First-principles data

crystal  space group  case  method  remark  result
AlWNb6  No. 200  -  PBEsol  -  density of states N(E) averaged over approximately EF ± 0.4 eV 0.827 states/eV per atom
TaPt2  -  (001) film, about 10 Å thick  PBEsol  -  lattice parameter a 4.797 angstrom; unit-cell parameter b 8.391 angstrom; mean distance to the closest neighbouring atom 2.663 angstrom; thickness between the outermost atoms 6.986 angstrom
GaPd4La2As3  No. 21  -  MS-PBEl  -  density of states N(E) averaged over approximately EF ± 0.4 eV 0.449 states/eV per atom
Rh6ScAs4  No. 187  neutral vacancy on the As sublattice (9-fold site), simulation box of 33 atoms  r2SCAN  -  mean outward relaxation of the nearest neighbours around the defect -0.096 angstrom; max. displacement of host atoms 0.238 angstrom
AlNiPt2Co2  No. 12  -  r²SCAN+rVV10  doubtful: it includes the strain energy of another functional's geometry  heat of formation -0.31 eV atom⁻¹
Mg2BaO3  No. 71  -  HSE06  -  calculated band gap 4.70 eV
Cu3NiPt  No. 5  Fe-for-Ni substitution, sublattice concentration 1/7  PBEsol  -  substitutional energy 0.25 eV
SnNi2As  No. 59  Cd-for-Sn substitution, sublattice concentration 1/8  optB88-vdW  -  density of states N(E) averaged over approximately EF ± 0.4 eV 0.536 states/eV per atom
In2Sn  C2/m  (110) surface, 8.4 Å film  r2SCAN  -  γ_surf 0.27 J/m2
WRh3  P63/mmc  Cu substituting for W, 1 in 6  optB88-vdW  -  density of states N(E) averaged over approximately EF ± 0.4 eV 0.832 states/eV per atom
Ga4NiMn7V4  No. 215  -  r2SCAN  doubtful  heat of formation -0.31 eV atom⁻¹
Zn2Co2Cr  No. 139  -  HISS  -  density of states N(E) averaged over approximately EF ± 0.4 eV 0.398 states/eV per atom